Calculated properties

Compound; Case; Theory; Remark; Result
elementary step CH2CHCHCHO* + O* → CH2CHCHCO* + OH* on Ru(0001); -; rev-vdW-DF2; -; "r(C···H) of the scissile bond in the transition structure 1.52 angstrom; H···O distance in the TS geometry (bond making) 1.31 angstrom; magnitude of the imaginary frequency at the transition state in the rigid-slab approximation 1519 cm⁻¹; net QTAIM charge on the adsorbate in the transition state -1.36 e; zero-point energy correction to the forward activation energy -0.14 eV"
reaction MoH2Cp2* → MoH2(cyclo[CCHCHCHCH])(Cp)* + H* on Mo(110) precovered with 11.4 O per nm²; 1.75 nm² of surface per periodic cell; rev-vdW-DF2; "the layer has a lower arrangement that the search missed; the barrier may be far too high, as the path may not begin at the reactant's lowest pose; the layer rearranges into a higher form than its reference, and a lower one may exist"; "r(C···H) of the scissile bond in the transition structure 1.38 angstrom; magnitude of the imaginary frequency at the transition state in the rigid-slab approximation 755 cm⁻¹; net QTAIM charge on the adsorbate in the transition state -0.20 e; zero-point energy correction to the forward activation energy -0.14 eV"